Simulation summary

Hf-Zr-Al compound HfZrAl3 (Cc), 2/2 superlattice / LAK / DOS near EF (about ±0.4 eV) 0.476 states/eV per atom